Within HSE06 hybrid DFT, orthorhombic Rb2Na4AsP in Pmm2, no. 25 is found to have an energy relative to the composition-weighted average of RbNa2P and RbNa2As in their Pmmn forms of 1.047 meV per atom.